Simulation summary

- GdRu2 [P63/mmc]: GGA-PBEsol a-axis length 5.211 Å, c-axis length 8.851 Å; vs measured: a = 5.271, c = 8.904 Å (MgZn2 type)